Computed values

| formula | symmetry | system | theory | result |
|---|---|---|---|---|
| C | Fd-3m, no. 227 | uniaxial tension along [111] superimposed on a constant hydrostatic pressure of 8 GPa, other stress components relaxed, stress and strain relative to the hydrostatic state | DFT (r2SCAN) | dilatation at 1% applied strain in tension 0.9 %; dilatation at 2.5% applied strain in tension 2.3 %; dilatation at 5% applied strain in tension 4.5 %; dilatation at 7.5% applied strain in tension 6.8 %; dilatation at 10% applied strain in tension 9.1 %; dilatation at 12.5% applied strain in tension 11.4 % |
| Ir | Fm-3m, no. 225 | stretched along [100], otherwise unconstrained | DFT (r2SCAN) | dilatation at 1% applied strain in tension 0.4 %; dilatation at 2.5% applied strain in tension 1.2 %; dilatation at 5% applied strain in tension 2.4 %; dilatation at 7.5% applied strain in tension 3.8 %; dilatation at 10% applied strain in tension 5.0 % |
| InP | F-43m | in compression along [110], other stresses relaxed | DFT (r2SCAN) | dilatation ΔV/V_0 at an applied compressive strain of 12% -6.6 % |
| GaAs | F-43m | in compression along [111], other stresses relaxed | DFT (r2SCAN) | dilatation ΔV/V_0 at an applied compressive strain of 0.8% -0.5 %; dilatation ΔV/V_0 at an applied compressive strain of 2% -1.3 %; dilatation ΔV/V_0 at an applied compressive strain of 4% -2.5 %; dilatation ΔV/V_0 at an applied compressive strain of 6% -3.6 %; dilatation ΔV/V_0 at an applied compressive strain of 8% -4.8 %; dilatation ΔV/V_0 at an applied compressive strain of 10% -5.8 % |